Computed values

r2SCAN+rVV10 predicts that EuSn3I8 [R-3m, #166] has an E_VBM − E_VBM(opposite spin) of 1.67 eV and a CBM offset between the two spin channels of 0.00 eV. r²SCAN gives Sr2Cu4InGa3 [P-4m2, #115] a Bader partial charge averaged over Sr sites of 1.38 e, a Bader partial charge averaged over Cu sites of -0.49 e, a Bader partial charge averaged over In sites of -0.05 e and a Bader partial charge averaged over Ga sites of -0.24 e. r2SCAN+rVV10 predicts that BaPbSn2Cl8 [P-1] has an EFG V_zz (Sn) of -9.87 ×10²¹ V/m² and an EFG asymmetry (Sn) of 0.31. r2SCAN+rVV10 predicts that Ba4AsCl5 [Immm] has a shortest Ba–Cl distance of 3.08 Å and a shortest Ba–As distance of 3.22 Å.